Q: What does EAM (force field) give for CoFe$_{6}$Ni (Amm2) (remark: without LO-TO splitting)?
A: The ω$_{max}$(Γ) is 315 cm-1.

Q: What does PET-OMat-S (machine-learned potential) give for Al$_{2}$NP (P3m1) (-1.2% biaxial strain in the (0001) plane) (remark: without LO-TO splitting)?
A: The ω$_{max}$(Γ) is 640 cm-1.

Task: estimate the PET-OMat-S (machine-learned potential) result for Cd$_{3}$Ni$_{3}$S$_{4}$ (Pm) (remark: without LO-TO splitting).
Answer: ω$_{max}$(Γ) 405 cm-1

Q: What does GGA-PBEsol give for lithium aluminum disulfide (LiAlS$_{2}$) (P3m1) (+3% biaxial strain in the (0001) plane, other dimensions held) (remark: without LO-TO splitting)?
A: The ω$_{max}$(Γ) is 544 cm-1.

Task: estimate the MACE-MPA-0+D3(BJ) (machine-learned potential) result for AlGa$_{2}$N$_{5}$Sc$_{2}$ (C2/m) (remark: without LO-TO splitting).
Answer: ω$_{max}$(Γ) 633 cm-1

Q: What does GGA-PBE give for NbN (Fm-3m) (remark: without LO-TO splitting)?
A: The ω$_{max}$(Γ) is 375 cm-1.

Q: What does MACE-MPA-0 (machine-learned potential) give for BCo$_{2}$Ni (Pnma) (remark: without LO-TO splitting)?
A: The ω$_{max}$(Γ) is 621 cm-1.

Q: What does GGA-PBEsol give for ClPbSbSn (R3m) (+2% biaxial strain in the (0001) plane) (remark: without LO-TO splitting)?
A: The ω$_{max}$(Γ) is 128 cm-1.